Computed values

Li2PbGeTeS2Se [Cm]; MS2 (remark: doubtful: it includes the strain energy of another functional's geometry); energy of mixing from Li2PbGeS3Se and Li2PbGeTe3Se in the Cm structure: 16.93 meV/atom